First-principles data

With r2SCAN+U+rVV10, we obtain for Cr2B2O5 [P-1] a ρ$_{calc}$ of 3.54 g/cm³ and a decomposition energy (negative if stable) of 124 meV atom⁻¹. With DFT-r2SCAN, we obtain for KIn$_2$NbS$_4$ [#121] a ρ$_{calc}$ of 3.64 g/cm³ and a decomposition energy (negative if stable) of 180 meV atom⁻¹. With DFT-r2SCAN, we obtain for Sr$_2$V$_2$O$_5$ [#123] a ρ$_{calc}$ of 5.23 g/cm³, a decomposition energy (negative if stable) of 51 meV atom⁻¹, a cohesive energy of 5.84 eV/atom and a total density of states (TDOS) at E$_F$ of 0.43 per eV per atom. Calculations on Eu$_2$PCl [#166] with DFT-r2SCAN yield a ρ$_{calc}$ of 5.65 g/cm³, a decomposition energy (negative if stable) of -46 meV atom⁻¹, a cohesive energy of 4.21 eV/atom and a total density of states (TDOS) at E$_F$ of 0.36 per eV per atom. With DFT-r2SCAN, we obtain for ZrOs [Pm-3m] a ρ$_{calc}$ of 13.33 g/cm³, a cohesive energy of 7.53 eV/atom and a total density of states (TDOS) at E$_F$ of 0.18 per eV per atom. Experiment gives TiAl2 (I41/amd) a density of 3.512 g/cm³ (X-ray density). With DFT-r2SCAN, we obtain for TiAl$_2$ [#123] a ρ$_{calc}$ of 3.59 g/cm³, a decomposition energy (negative if stable) of 36 meV atom⁻¹, a cohesive energy of 4.39 eV/atom and a total density of states (TDOS) at E$_F$ of 0.47 per eV per atom. With r2SCAN+rVV10, we obtain for BaGeTeO$_6$ [#149] a ρ$_{calc}$ of 5.51 g/cm³, a decomposition energy (negative if stable) of -51 meV atom⁻¹ and a cohesive energy of 4.90 eV/atom. With DFT-r2SCAN, we obtain for DyMo6S8 [R-3] a ρ$_{calc}$ of 6.06 g/cm³, a decomposition energy (negative if stable) of -27 meV atom⁻¹ and a total density of states (TDOS) at E$_F$ of 0.38 per eV per atom. With DFT-r2SCAN, we obtain for Ta$_5$Ge$_3$C [#193] a ρ$_{calc}$ of 13.87 g/cm³, a decomposition energy (negative if stable) of 4 meV atom⁻¹, a cohesive energy of 7.03 eV/atom and a total density of states (TDOS) at E$_F$ of 0.30 per eV per atom. Calculations on Tb$_2$RuAl$_3$ [#166] with DFT-PBE yield a ρ$_{calc}$ of 7.14 g/cm³ and a total density of states (TDOS) at E$_F$ of 0.78 per eV per atom. With DFT-r2SCAN, we obtain for CuHfF$_6$ [#139] a ρ$_{calc}$ of 4.58 g/cm³, a decomposition energy (negative if stable) of 48 meV atom⁻¹ and a cohesive energy of 5.13 eV/atom. With DFT-r2SCAN, we obtain for Fe$_5$Al$_3$O$_{12}$ [#1] a ρ$_{calc}$ of 4.83 g/cm³, a decomposition energy (negative if stable) of 59 meV atom⁻¹ and a cohesive energy of 5.65 eV/atom. Measurements on Pb(SCN)2 (C2/c) find a density of 3.82 g/cm³ (monoclinic). Calculations on Pb(SCN)2 [C2/c, monoclinic] with r2SCAN+rVV10 yield a ρ$_{calc}$ of 4.18 g/cm³, a decomposition energy (negative if stable) of 250 meV atom⁻¹ and a cohesive energy of 4.85 eV/atom. With r2SCAN+rVV10, we obtain for U$_2$RuSb$_4$ [#115] a ρ$_{calc}$ of 9.91 g/cm³, a decomposition energy (negative if stable) of 79 meV atom⁻¹, a cohesive energy of 4.71 eV/atom and a total density of states (TDOS) at E$_F$ of 0.73 per eV per atom. As measured, CoBe (Pm-3m) has a density of 6.307 g/cm³ (X-ray density). Calculations on B2 CoBe with DFT-r2SCAN yield a ρ$_{calc}$ of 6.62 g/cm³, a decomposition energy (negative if stable) of 4 meV atom⁻¹, a cohesive energy of 4.44 eV/atom and a total density of states (TDOS) at E$_F$ of 0.85 per eV per atom. With DFT-PBE, we obtain for Tl$_3$FeF$_6$ [#148] a ρ$_{calc}$ of 6.69 g/cm³, a decomposition energy (negative if stable) of -29 meV atom⁻¹ and a cohesive energy of 3.77 eV/atom. Calculations on CeIr$_3$B$_2$ [#191] with DFT-PBE yield a ρ$_{calc}$ of 14.86 g/cm³, a decomposition energy (negative if stable) of -17 meV atom⁻¹, a cohesive energy of 7.14 eV/atom and a total density of states (TDOS) at E$_F$ of 0.74 per eV per atom. Calculations on LiTa$_2$NSe$_2$ [#166] with DFT-r2SCAN yield a ρ$_{calc}$ of 10.10 g/cm³, a decomposition energy (negative if stable) of 257 meV atom⁻¹, a cohesive energy of 5.52 eV/atom and a total density of states (TDOS) at E$_F$ of 0.02 per eV per atom. With rev-vdW-DF2, we obtain for PbIBr [#62] a ρ$_{calc}$ of 6.78 g/cm³ and a decomposition energy (negative if stable) of 2 meV atom⁻¹. With DFT-r2SCAN, we obtain for Cs$_2$BeCl$_4$ [#11] a ρ$_{calc}$ of 3.03 g/cm³, a decomposition energy (negative if stable) of 18 meV atom⁻¹ and a cohesive energy of 3.58 eV/atom. Calculations on CrCo$_4$Al$_3$ [#229] with DFT-PBE yield a ρ$_{calc}$ of 6.60 g/cm³, a decomposition energy (negative if stable) of 56 meV atom⁻¹, a cohesive energy of 4.70 eV/atom and a total density of states (TDOS) at E$_F$ of 0.88 per eV per atom. Calculations on Lu$_4$O$_4$TeSe [#123] with rev-vdW-DF2 yield a ρ$_{calc}$ of 9.29 g/cm³. As measured, TlF (Pbcm) has a density of 8.23 g/cm³ (277 K) and a cohesive energy of 582 kJ/mol (heats of formation). With r2SCAN+rVV10, we obtain for TlF [#225] a ρ$_{calc}$ of 8.86 g/cm³, a decomposition energy (negative if stable) of 64 meV atom⁻¹ and a cohesive energy of 3.44 eV/atom. Calculations on CuIrF6 [P-1] with DFT-r2SCAN yield a ρ$_{calc}$ of 6.32 g/cm³, a decomposition energy (negative if stable) of -58 meV atom⁻¹ and a cohesive energy of 3.77 eV/atom.